the surface reaction HI(ads) → H(ads) + I(ads) on Ru(0001) was studied in harmonic transition-state theory on rev-vdW-DF2 (remark: this method missed its lab check on barriers; the path may rise further; only an estimate, as no saddle converged), where its base-10 logarithm of the forward reaction rate constant in s⁻¹ at 200 °C equals 12.5, its base-10 logarithm of the forward reaction rate constant in s⁻¹ at 300 °C equals 12.5, its base-10 logarithm of the forward reaction rate constant in s⁻¹ at 400 °C equals 12.5, its log10 of the backward rate constant in site⁻¹ s⁻¹ at 300 °C and unit coverages equals -7.5 and its log₁₀ of the surface reaction probability per collision from the gas phase at 300 °C equals 0.0. Within LDA on r²SCAN+rVV10 geometries, the 5-cation-layer unsupported (011) slab of polar Pmn2_1 HfO$_2$ (indexed on a 3.4 × 5.1 × 3.8 Å cell, with 1 × (F⁻ added on the positive face and O replaced by F on the negative face) per 43 Å² cell) (remark: not checked against measurements; includes the effect of the field from its faces' net charge; it may have no barrier to the lower form; rough, as the bare film leaves this phase; only metastable) is found to have an energy change relative to the clean slab per surface charge pair added, with HF uptake and H$_2$O release (negative if favourable) of -0.855 eV. Trimethylamine adsorbed on methylated amorphous SiO2 (a model of SiOCH), with 2.8 Si-CH3 and 1.4 OH per nm² (1.45 nm² cell) was studied in transition-state theory on ωB97M-V//r²SCAN+rVV10 (remark: not checked against measurements; one patch of a glass that a learned potential made; the slab may have a lower form), where its Arrhenius activation energy of molecular desorption at 250 °C equals 0.66 eV, its log10(k$_{des}$/s⁻¹) for molecular desorption at 150 °C equals 8.3, its log10(k$_{des}$/s⁻¹) for molecular desorption at 250 °C equals 9.8, its log10(k$_{des}$/s⁻¹) for molecular desorption at 350 °C equals 10.8 and its log10(k$_{des}$/s⁻¹) for molecular desorption at 450 °C equals 11.5. An O atom (neighbours Ga at 1.82 Å (which has 4 O), Ga at 1.92 Å (5 O), Ga at 1.93 Å (6 O); 2.81 Å from the defect) at an O vacancy (charge +1; the missing O was bonded to 3 Ga; nearest metals Ga at 1.9 Å, Ga at 2.0 Å, Ga at 2.2 Å, Ga at 3.1 Å and Ga at 3.3 Å) in amorphous Ga2O3 was studied in LAK on r²SCAN geometries (remark: a learned potential made the glass; this form is never the stable one in HSE06), where its s-projected atomic spin population (PAW sphere) equals 0.005 electrons and its p-electron spin moment of the atom within its PAW sphere equals 0.042 electrons. Within PBE0-D3(BJ)//ωB97X-D3(BJ), ZrS⁻ formation by electron attachment to gas-phase ZrS$_2$ with loss of a neutral sulfur atom (remark: not checked against measurements) is found to have a thermochemical threshold at 0 K of 3.77 eV. Within PBE0-D3(BJ)//ωB97X-D3(BJ), the formation of MoH(O)(BH$_2$O)I$_2$ from MoO$_2$I$_2$ and BH$_3$ via gas-phase addition (remark: not checked against measurements) is found to have a ΔH$_r$(T = 298 K) of -114.0 kJ/mol. the gas-phase reaction MoO2Br2 + cyclo[CH2SiH2CH2SiH2] → MoO2(CH2SiH2CH2SiH2Br)Br (second reactant: a molecular model of a carbosilane ring of two Si; surface modeled: a low-k organosilicate) was studied in transition-state theory with Eckart tunneling on PBE0-D3(BJ)//ωB97X-D3(BJ) (remark: not checked against measurements), where its log10 of the high-pressure-limit rate constant (cm³ molecule⁻¹ s⁻¹) at 100 °C equals -32.3, its log10 of the high-pressure-limit rate constant (cm³ molecule⁻¹ s⁻¹) at 200 °C equals -28.8, its log10 of the high-pressure-limit rate constant (cm³ molecule⁻¹ s⁻¹) at 300 °C equals -26.4 and its log10 of the high-pressure-limit rate constant (cm³ molecule⁻¹ s⁻¹) at 400 °C equals -24.7. Within r2SCAN, Cl incorporated on the C sublattice adjacent to P incorporated on the C sublattice (ClC–PC) in 4H-silicon carbide (4H polytype, charge -1, C1 symmetry, local vibrational mode: the highest of 2, in a phonon gap) (remark: its lab check passed, but had no case like this) is found to have a ²⁸Si→³⁰Si isotope shift of the harmonic frequency for one Si atom 2.09 Å from the defect's P of -4.0 cm⁻¹. wurtzite AlN with 16.7% In on the cation sublattice, the In atoms filling neighboring basal planes in turn (stress-free, Al40In8N48 cell) was studied in HSE06 (remark: the same calculation in r2SCAN+rVV10 missed its lab check), where its ε$_∞$ perpendicular to c equals 4.46 and its ε$_∞$,∥ equals 4.68. Within optB88-vdW//r²SCAN+rVV10, the reaction [C4H12NSi]* + Mo(PhEt)2 → [C4H12NSi]Mo(PhEt)* + PhEt (Mo(PhEt)2 = bis(ethylbenzene)molybdenum) at a full inhibitor layer of bis(dimethylamino)dimethylsilane (bound by SiMe2(NMe2)2 + H* → SiC4H12N* + C2H7N; 1.8 per nm²), less one molecule per cell, on amorphous Al2O3 with 7.2 OH per nm² (1.11 nm² cell) (remark: not checked against measurements; from a constrained structure, not a true saddle; one patch of a glass that a learned potential made; the slab has a lower form) is found to have a saddle-point energy relative to the isolated reactants of 1.44 eV. the reaction Ta(N(CH3)2)5(g) + 49/2 SiH2Cl2(g) → TaSi2(s) + 4 SiHCl3(g) + 37/2 SiCl2(g) + 10 H2(g) + 10 CH4(g) + 5 NH3(g) was studied in r²SCAN+rVV10//rev-vdW-DF2 (remark: this method missed its lab check, putting depositions too far uphill), where its reaction energy (electronic) equals 20.75 eV, its thermodynamic driving force as ΔG of reaction at 200 °C, each gas at 1 bar equals 5.74 eV, its thermodynamic driving force as ΔG of reaction at 300 °C, each gas at 1 bar equals 2.65 eV and its thermodynamic driving force as ΔG of reaction at 400 °C, each gas at 1 bar equals -0.42 eV. the gas-phase DEA pathway of CF$_3$OCF$_3$ with CF$_3$O⁻ as the ionic fragment and CF$_3$ as the neutral fragment (parent molecule: bis(trifluoromethyl) ether) was studied in ωB97M-V//ωB97X-D3(BJ) (remark: not checked against measurements), where its thermochemical threshold at 0 K equals 0.13 eV. An O atom (neighbours Ga at 1.82 Å (which has 3 O), Zn at 1.88 Å (3 O), Zn at 1.94 Å (4 O); 3.16 Å from the defect) at an O vacancy holding one H (charge 0; as H on metal; the missing O was bonded to 1 Ga and 3 Zn; nearest metals Ga at 1.8 Å, Zn at 1.9 Å, Zn at 2.4 Å, Zn at 2.7 Å and Ga at 2.9 Å) in a-InGaZnO (In:Ga:Zn = 1:3:6) was studied in r2SCAN (remark: not checked against measurements; a learned potential made the glass; it may ionize in a larger cell; this form is never the stable one in HSE06), where its isotropic component of the ¹⁷O hyperfine tensor equals -77.0 MHz, its ¹⁷O hyperfine coupling A$_{xx}$ (smallest-magnitude principal value) equals -63.0 MHz, its ¹⁷O HFC tensor principal value of intermediate magnitude equals -63.0 MHz and its largest-magnitude ¹⁷O A-tensor principal component equals -104 MHz. Within a collision-limit estimate on CCSD(T)//PBE0-D3(BJ), the gas-phase reaction AlBr3(PH3) → AlBr3 + PH3 (remark: not checked against measurements) is found to have an upper limit of log10 k∞ (k∞ in s⁻¹) at 200 °C of 9.2, an upper limit of log10 k∞ (k∞ in s⁻¹) at 300 °C of 10.6 and an upper limit of log10 k∞ (k∞ in s⁻¹) at 400 °C of 11.6. Within r²SCAN+rVV10, Al on Se's site in free-standing monolayer 2H-MoSe2 (remark: such values missed their lab check) is found to have a trap level E$_t$ − E$_v$ (+/0) of 0.00 eV, a trap depth E$_c$ − E$_t$ (+/0) of 1.57 eV, a (+1/0) charge transition level relative to the vacuum level of -5.58 eV, a trap level E$_t$ − E$_v$ (0/-) of 0.88 eV, a trap depth E$_c$ − E$_t$ (0/-) of 0.69 eV and a (0/-1) charge transition level relative to the vacuum level of -4.70 eV. Within HSE06, a Cr substitutional (CrSi) in Si (silicon) (charge -1, spin 3/2, about C3v symmetry, nucleus: Cr with 4 Si at 2.43 Å, part of the defect and with the most spin) (remark: not checked against measurements) is found to have a ⁵³Cr quadrupolar coupling constant C$_Q$ of 34.3 MHz and an EFG asymmetry parameter η of 0.00.